Computed values

Crystal  Symmetry  System  Method  Remark  Surface energy per unit area [J/m^2]
Ta2Nb5  R-3m  (0001) surface, 6.6 Å film  LDA  doubtful: it includes the strain energy of another functional's geometry  3.11
Au2RhSc  I4/mmm, tetragonal  (1 0 0) face, 5.8 Å film  PBEsol  -  1.97